- HfGeSe3 (R3m): r2SCAN+rVV10 total magnetic moment per atom 0.00 μB per atom
- Sr2CaPbSe4 (P4/mmm): r2SCAN+rVV10 total magnetic moment per atom 0.00 μB per atom
- YTa2O5N (P21): r2SCAN meta-GGA total magnetic moment per atom 0.00 μB per atom
- InSn3Sb (Cc): r2SCAN+rVV10 total magnetic moment per atom 0.00 μB per atom